Ru(0001), with a full layer of H in fcc hollows, surface Ru atom (bonded to 3 H and 9 Ru, and to C of the adsorbate; 0.5 Å above the adsorbate-free surface's top heavy atom) beside intact adsorbed CO, coverage 0.99 per nm² | PBEsol ΔSCF on r²SCAN+rVV10 geometries | Fermi-referenced Ru 3d5/2 XPS binding energy calibrated to a single measured peak: 280.23 eV | Ru 3d5/2 chemical shift referenced to the substrate's own Ru 3d5/2 line: 0.24 eV